First-principles data

At the DFT-LDA level, Rb3RhCl2F4 [C2/m, no. 12] (remark: doubtful: it includes the strain energy of another functional's geometry) shows an energy relative to the composition-weighted average of Rb3RhCl6 and Rb3RhF6 in their P-3m1 forms of 5.702 meV per atom.